First-principles data

Calculations on orthorhombic Al3B5Ge [Amm2] with PET-MAD-S 1.6 (machine-learned potential) yield a ΔEf of 0.26 eV per atom. With r²SCAN+rVV10, we obtain for trigonal TaReS3Te [P3m1] a ΔEf of -0.70 eV per atom. With DFT (r2SCAN), we obtain for cubic Na3ZnYSe4 [P-43m] a ΔEf of -1.17 eV per atom. With MACE-MPA-0 (machine-learned potential), we obtain for tetragonal Ru2Si5 [P4/mmm] a ΔEf of -0.27 eV per atom.